First-principles data

Formula  System  Functional  Remark  Log10 of the forward rate constant in s⁻¹ (200 °C)  Log10 of the forward rate constant in s⁻¹ (300 °C)  Log10 of the forward rate constant in s⁻¹ (400 °C)  Log10 of the backward rate constant in s⁻¹ (300 °C, per site at unit coverages)
dissociation of adsorbed CH3CH2OH into adsorbed CH2CH2OH and H on PF3-precovered Rh(111) (3.0 PF3 per nm²)  slab cell with a surface area of 1.01 nm²  harmonic transition-state theory on r2SCAN+rVV10//rev-vdW-DF2  the same calculation in rev-vdW-DF2 missed its lab check on clean surfaces' barriers; the slab's lower magnetic state isn't used  7.4  8.2  8.8  7.1